{"compound": "Rh7Nb", "space_group": "Fm-3m, no. 225", "method": "DFT (PBEsol)", "calculated band-gap energy [eV]": 0.00}